Crystal, Symmetry, System, Theory, Remark, Result
Al_5 cluster on the clean m-HfO₂(1̄11) surface, -, "minimum-energy configuration found, non-reacted with the surface", r2SCAN+rVV10, this method missed its lab check; rests on an intact structure that is metastable against reacting with the surface, binding energy per atom against isolated adatoms (positive if bound) 0.54 eV; energy to detach one atom as an isolated adatom 0.92 eV
the Al adatom on Zr-terminated P6/mmm Zr4Al3(10-10), -, "ideal cut, lowest-energy termination", RPBE, the same calculation in r2SCAN missed its lab check on pure metals' adatoms; uses lower magnetic states in which it wasn't relaxed, "migration barrier (along [001]) 0.86 eV; activation energy of diffusion, formation plus migration (along [001], stoichiometric crystal at 300 °C) 1.48 eV; migration barrier (across [001]) 1.09 eV; activation energy of diffusion, formation plus migration (across [001], stoichiometric crystal at 300 °C) 1.72 eV"
"gadolinium-doped HfO₂ in the polar Pca2_1 phase, Gd on 6.25% of cation sites with compensating V_O on 1.56% of O sites", -, "(111) epitaxial film, +3% biaxial strain, alloy modeled by one Hf₃₀Gd₂O₆₃ SQS", DFT (LDA), not checked against measurements, mean static permittivity (at fixed strain) 26.9; static permittivity normal to the film (at fixed strain) 24.9; mean optical permittivity 5.08; static permittivity along the long axis a (at fixed strain) 21.4; static permittivity along b (at fixed strain) 28.4; static permittivity along the polar axis c (at fixed strain) 30.9
C, P6₃/mmc, "graphitic phase, under uniaxial tensile stress along [101̄0]", r2SCAN+rVV10, -, distance between the C-C neighbours that the load stretches most (at 0% tensile strain) 1.417 Å; distance between the C-C neighbours that the load stretches most (at 1% tensile strain) 1.429 Å; distance between the C-C neighbours that the load stretches most (at 2.5% tensile strain) 1.449 Å; distance between the C-C neighbours that the load stretches most (at 5% tensile strain) 1.483 Å; distance between the C-C neighbours that the load stretches most (at 7.5% tensile strain) 1.518 Å; distance between the C-C neighbours that the load stretches most (at 10% tensile strain) 1.562 Å
Langmuir–Hinshelwood step HI* + O* → OH* + I* on Al/Ni-terminated NiAl(110), -, -, harmonic transition-state theory on rev-vdW-DF2, "this method missed its lab check on barriers; no saddle, as the path falls straight to the products", "log10 of the forward rate constant in s⁻¹ (200 °C, per site at unit coverages) 11.5; log10 of the forward rate constant in s⁻¹ (300 °C, per site at unit coverages) 11.5; log10 of the forward rate constant in s⁻¹ (400 °C, per site at unit coverages) 11.5; log10 of the backward rate constant in s⁻¹ (300 °C, per site at unit coverages) 2.9"
beta-N₄Si₃, -, "substitutional Ir impurity at the Si site (Ir_Si), net magnetization 0 μB (q = -3), 1 μB (q = -4)", HISS + one-dimensional multiphonon theory with HSE06 coupling, "a lower electronic state was found; an unsure charge correction; other routes probably dominate; the repulsion is overstated; such values missed their lab check badly, and real capture can be far faster", direct multiphonon capture cross-section at 300 K (electron capture at charge -3) 1.8e-23 cm²
isolated neutral La–Lu atom pair, -, "lowest-energy state found, zero impact parameter, as a function of c.m. collision energy", scalar-relativistic r2SCAN, not checked against measurements; r2SCAN's free La atom has a configuration that isn't the lowest in CCSD(T), distance of closest approach (at 1 eV) 2.125 Å; distance of closest approach (at 3 eV) 2.004 Å; distance of closest approach (at 10 eV) 1.781 Å; distance of closest approach (at 30 eV) 1.531 Å; distance of closest approach (at 100 eV) 1.247 Å
"N-adsorbed Cu(110) (θ = 8.4 N/nm², initially adsorbate-free surface)", -, cell area 0.72 nm², RPBE//r2SCAN+rVV10, "a rebuilt layer, which a real surface needn't reach; r2SCAN+rVV10 missed its lab check on level shifts", work function 4.68 eV; change in work function from the unmodified surface 0.38 eV
antipolar orthorhombic (Pbca) ZrO2 with Gd on 6.25% of the cation sites and compensating vacancies on 1.56% of the O sites, -, "clamped to the polar phase's (111) plane at 0% biaxial strain, in its own lowest orientation, one quasi-random Zr30Gd2O63 cell", r2SCAN+rVV10, -, volume per cation site 34.16 Å³; mean in-plane stress (positive if tensile) 0.5 GPa
otherwise H-covered 4H-SiC(000-1) with bilayer steps, -, "reaction NH2* → NH* + H* (decomposition of an adsorbed fragment; the group's H moves to a surface Si atom that is two bonds from its site) at two neighbouring atoms of a step's edge (Si-NH2 and bare Si), 2.62 nm² cell", transition-state theory on HSE06-D3(BJ)//r2SCAN+rVV10 with a ωB97M-V cluster correction, r2SCAN+rVV10 missed its lab check on barriers, log10 of the rate constant of crossing the barrier in s⁻¹ (1100 °C) 6.5; log10 of the rate constant of crossing the barrier in s⁻¹ (1350 °C) 7.5; log10 of the rate constant of crossing the barrier in s⁻¹ (1600 °C) 8.2
t-phase Hf₀.₅Zr₀.₅O₂ (P42/nmc) with 9.38% Be (cation-site basis) and 4.69% compensating O vacancies (O-site basis), -, "no applied stress, one SQS realization with cell contents Zr₁₅Hf₁₄Be₃O₆₁", r2SCAN+rVV10, "the tetragonal cell is distorted, and is tetragonal only on average", density 7.684 g/cm³; effective polar phonon frequency 253 cm-1
amorphous phase of In-Ga-Zn-O with 10:1:1 cation stoichiometry, -, "In atom (neighbours O at 2.00, 2.10, 2.20, 2.22 and 2.30 Å; nearest metal In at 3.18 Å; 2.34 Å from the defect) at an O vacancy (charge +1; the missing O was bonded to 3 In and 1 Ga; nearest metals Ga at 1.9 Å, In at 2.3 Å, In at 2.5 Å, In at 2.8 Å and In at 3.5 Å)", DFT-r2SCAN, a learned potential made the glass; this form is never the stable one in HSE06, net s spin on the atom (in its PAW sphere) 0.006 electrons; net p spin on the atom (in its PAW sphere) 0.014 electrons; net d spin on the atom (in its PAW sphere) 0.008 electrons